Computed values

Ti diffusion along the Σ3 (112)[1-10] symmetric tilt grain boundary in bcc W | DFT (PBEsol) (remark: the same calculation in r2SCAN missed its lab check) | Ti_W–V_W pair migration barrier along [1-10] 1.67 eV | Ti_W–V_W pair migration barrier along [11-1] 1.58 eV